Computed values

Within DFT-r2SCAN, the lithium bismuth cadmium fluoride LiBiCdF$_6$ in P$\bar{3}$1c is found to have a mean electron effective mass of 0.76 electron masses.
Within r²SCAN+rVV10, the strontium chromium phosphide Sr$_3$CrP$_3$ in Cmce is found to have a mean electron effective mass of 2.00 electron masses.